DFT results

We ran PBEsol (partly with r2SCAN force constants) + T-matrix on Ca at the Si position (CaSi) in 4H-carborundum (-2 charged defect on a quasi-cubic Si site of the 4H lattice) (remark: not checked against measurements; the defect's scattering is probably a little low; a weak resonance can come from the cell's size; from a small supercell, whose images affect the defect strongly) and found that its phonon-scattering resonance frequency f_res is 4.6 THz.